Computed values

## Ga<sub>7</sub>AlSe<sub>5</sub>S<sub>3</sub> (P3m1), +2.25% biaxial strain in the (0001) plane
rev-vdW-DF2 results
calculated VBM–CBM gap: 0.52 eV

## In<sub>4</sub>Al<sub>2</sub>N<sub>3</sub>Sb<sub>3</sub> (P3m1), on the lattice of In4Al2N3As3
r²SCAN results
average nearest-neighbor distance: 2.207 Å
mean distance between the antimony site and the 4 closest atoms: 2.591 Å

## CdI2-type NiO<sub>2</sub>, -1.6% uniaxial strain along [1-100]
HSE06+D3 results
remark: doubtful: two programs disagree under rVV10
c-axis length: 4.614 Å

## Ir<sub>3</sub>PdCu<sub>2</sub> (P4mm)
GGA-PBEsol results
density of states within about 0.2 eV of the Fermi energy: 1.025 states/eV per atom

## Mn<sub>2</sub>FePtPd<sub>2</sub> (P4mm)
r²SCAN results
remark: not the ground state
net spin moment: 2.11 μ_B/atom

## Pb<sub>5</sub>STe<sub>4</sub> (R-3m), +2.25% biaxial strain in the (11-20) plane, other dimensions held
r²SCAN results
calculated lowest direct band-gap energy E<sub>dir</sub>: 1.037 eV

## C6H8I4Hg2N2 (P-1), at 4 GPa
r²SCAN+D3(BJ) results
longest C bond length in the first coordination shell: 1.474 Å
dilatation ΔV/V: -18.08 %

## CaZrSeO<sub>6</sub> (P312), +0.8% biaxial strain in the (11-20) plane
r²SCAN results
calculated lowest direct band-gap energy E<sub>dir</sub>: 2.707 eV

## C<sub>16</sub>H<sub>22</sub>Se<sub>8</sub> (P-1)
HSE06+D3(BJ) results
mean atomic volume: 12.5 Å3/atom

## RbLiHfF<sub>6</sub> (P312), on the lattice of RbLiTiF6
GGA-PBEsol results
bulk modulus B: 38 GPa

## HfPdSb (P-62m), +0.5% biaxial strain in the (0001) plane
r²SCAN results
unit-cell edge length a: 7.015 Å
c-axis length: 4.121 Å
ρ: 11.54 g/cm³
average nearest-neighbor distance: 2.730 Å
minimum distance from Sb to its nearest neighbors: 2.632 Å
longest Sb bond length in the first coordination shell: 2.955 Å

## LiCo<sub>2</sub>Si (Fm-3m)
r²SCAN results
E<sub>f</sub>: -0.31 eV per atom